We ran r²SCAN on lanthanum platinum germanide (LaPt2Ge2) (I4/mmm, no. 139) and found that its atomic volume is 20 Å^3/atom.